Within r²SCAN, MnCuGe (manganese copper germanide) [P4/nmm] is found to have a largest site-resolved magnetic moment of 3.73 μB, a saturation magnetization of 0.00 T, an absolute spin polarisation at the Fermi level of 0.0 % and a FM stabilisation energy against the most favourable competing order of -40.2 meV per magnetic atom.
FeIrO4 (iron iridium oxide) [I4_1md] was studied in r2SCAN+U, where its largest site-resolved magnetic moment equals 3.89 μB, its saturation magnetization equals 0.00 T, its absolute spin polarisation at the Fermi level equals 0.0 % and its FM stabilisation energy against the most favourable competing order equals -43.8 meV per magnetic atom.